Simulation summary

the second transition state in the aqueous cleavage of the Mo-O bond of MoO2(OH)-OMoO2OH (a cluster model of MoO3) by H3PO4, 1 further explicit water, etchant at 1 mol/L, a path on which the metal first binds the new group; at this point: Mo-O breaks and H transfer | ωB97M-V/SMD//B3LYP-D4 | Wiberg bond index of the Mo–O bond to the leaving group 0.28 | IAO net charge q(Mo) of the central atom 1.93 e | IAO charge on the leaving O -0.76 e